[r2SCAN] Y2Ni3ZnGa4 [P-4m2]: V/N = 16.4 Å³/atom
[r2SCAN] IrBaGe₂ [Cmcm]: V/N = 22.9 Å³/atom